Crystal & System & Theory & Remark & Sphere-integrated magnetic moment on the HfCl$_4$ fragment after 20.04 fs [μ_B] & Sphere-integrated magnetic moment on the HfCl$_4$ fragment after 41.04 fs [μ_B] & Sphere-integrated magnetic moment on the HfCl$_4$ fragment after 71.04 fs [μ_B] & Sphere-integrated magnetic moment on the HfCl$_4$ fragment after 107.04 fs [μ_B] & Sphere-integrated magnetic moment on the HfCl$_4$ fragment after 155.04 fs [μ_B] & Sphere-integrated magnetic moment on the HfCl$_4$ fragment after 215.04 fs [μ_B] \\
\hline
amorphous HfO$_2$ after 2.5 per nm² O-to-2 Cl replacements on the bare surface & recoil ejection of HfCl4 from the surface, 12.88 eV recoil along the outward surface normal applied to HfCl$_4$ as a unit, bridging ligands included, 2 Hf-O and 4 Cl-Hf surface bonds, Hf 2.38 Å beneath the topmost atom, 1.19 nm² supercell, T = 0 K, single MD trajectory & r2SCAN molecular dynamics & may be off, as the trajectory didn't conserve energy well; a learned potential made the glass & 0.00 & 0.00 & 0.00 & 0.00 & 0.00 & 0.00 \\